Relaxed structures from a DFT study of the gas-phase protolysis GeCl2(NH2)2 + NH3 → GeCl(NH2)3 + HCl

They can include metastable forms and fragments. Learned potentials proposed many of the starting structures.

The products' complex (2 Cl, 1 Ge, 7 H and 3 N atoms, singlet), relaxed in ωB97X-D3(BJ):
13
pbc="F F F"
N 0.443 -1.632 -0.663
H 0.897 -1.947 -1.51
H 1.01 -1.849 0.147
Ge -0.181 0.071 -0.703
N 0.845 1.545 -0.447
H 1.374 1.85 -1.251
H 1.436 1.502 0.375
Cl -1.048 0.311 -2.65
Cl 0.846 -0.287 2.662
N -1.397 0.13 0.681
H -0.274 -0.097 1.93
H -2.08 -0.619 0.657
H -1.871 1.021 0.771
